DFT results

LaF3(0001), reaction La* + 3 F* + CH3OH(g) → La vacancy + LaF2(OCH3)(g) + HF(g) at a top La atom (originally bonded to 9 F), 1.33 nm² cell | ωB97M-V//r²SCAN+rVV10 (remark: r2SCAN+rVV10 missed its lab check on which materials etch) | overall reaction energy per atom removed 7.13 eV
second transition state in the aqueous cleavage of the Si-H bond of Si(GeH3)2(OH)-H (a cluster model of SiGe) by water, 3 further explicit waters, in pure water, associative path; at this point: Si-H breaks and H transfer | B3LYP-D4/C-PCM | length of the Si–H bond to the leaving group 1.770 Å | magnitude of the imaginary wavenumber 926 cm-1
Ti2N (P42/mnm), C migration by the interstitial mechanism, at rest C takes a site of N and pushes that atom out | r²SCAN+rVV10 on rescaled r²SCAN geometries (remark: not checked against measurements; the lowest interstitial has a host atom off its site, which may take a high barrier to reach; in the undisturbed crystal it would dissolve less, bind to vacancies much more strongly and perhaps move faster; reaching this path from the most stable site may cost more) | activation energy for migration along [001] neglecting zero-point energy 0.83 eV | migration energy Em along [001] including r2SCAN ZPE 0.81 eV
low-cristobalite SiO₂ (101) facet terminated by single silanols at 4.9/nm², surface Si atom (bonded to 3 O, and to F of the adsorbate; 1.8 Å below the adsorbate-free surface's top heavy atom) beside reacted PF5 (split into F4HOP (with OH from the slab, with no bond to the surface) and F (on Si)), adsorbed at an areal density of 0.61/nm² | r²SCAN+rVV10 (remark: other products may be lower) | smallest bond length d(Si–O) 1.60 Å | longest Si–O bond length 1.61 Å | Si–F bond length to the adsorbate 1.58 Å
dissociative ionization of gaseous Ca(O₂CH)₂ by electron impact to give Ca(O₂CH), rearranged O₂CH⁺ and 2 outgoing electrons | CCSD(T)//ωB97X-D3(BJ) (remark: not checked against measurements) | thermochemical threshold at 0 K 13.39 eV
corundum-type gallia, hydrogen-for-oxygen substitution, optimal growth conditions for doping, H at -0.71 eV and O at -3.34 eV on a chemical-potential scale where the pure elements are 0 | r²SCAN with HSE06 band edges + a hydrogenic model with r²SCAN's band mass (remark: not checked against measurements) | formation energy at the VBM for charge state 0 2.84 eV
gaseous ZnEt(CF3)⁺, doublet, cation of: ethyl(trifluoromethyl)zinc | ωB97X-D3(BJ) | net Hirshfeld charge on the Zn atom 0.67 e | Hirshfeld fragment charge of C2H5 0.35 e | CF3 Hirshfeld charge -0.02 e | Hirshfeld Nα − Nβ for the Zn atom 0.08 | Hirshfeld spin population on the ethyl ligand 0.66 | trifluoromethyl ligand spin population (Hirshfeld analysis) 0.25
rutile TiO2 with 2 Ga for Ti and 2 interstitial Li in 8 formula units, lowest arrangement found, stress-free, space group C2, the ideal rutile cell's axes a ≤ b | PBEsol (remark: the same calculation in PBEsol on the r2SCAN+rVV10 structure missed its lab check; functionals give different forms of the rutile cell) | a-axis high-frequency permittivity ε∞ 5.06 | b-axis optical permittivity 4.86 | ε^∞_cc 6.32
the reaction IrCl(CO)* → IrCl* + CO* on Ir(111) | rev-vdW-DF2 | dTS(Ir-C), breaking bond 2.63 Å | imaginary frequency of the transition state (magnitude, rigid slab) 83 cm-1 | Q_ads^TS (Bader, net) -0.23 e | ZPE correction to Ea,fwd -0.01 eV
SiBrCl on the Si-terminated (021) facet of TiSi₂ in the C49 structure (axis convention a < c < b) | r²SCAN+rVV10//rev-vdW-DF2 (remark: the same calculation in rev-vdW-DF2 missed its lab check; some starts fell apart, so it may be short-lived) | ΔE_form (ref. HCl(g), SiH₄(g), HBr(g), H₂(g)) -2.48 eV
biaxially strained (−1.5%) clean Si(001)-(2×1), reaction C (adatom) + Si (top layer) → C (top layer) + Si (adatom) (an adatom's exchange into the top layer), 2.29 nm² simulation cell | r²SCAN+rVV10 (remark: not checked against measurements) | activation barrier 1.08 eV | ΔE‡_rev 1.54 eV
alpha-Al2O3 (R-3c), As on O's site, charge +5, As relaxed off the site, like an interstitial beside a vacancy, no free-carrier scattering, 1e20 defects/cm³, averaged over directions | r²SCAN + T-matrix and Boltzmann transport (remark: this method missed its lab check on dopants that give free carriers; the defect's scattering is probably a little low) | relative decrease in lattice thermal conductivity κL at 300 K 45 % | additional thermal resistivity at 300 K 21 m K/kW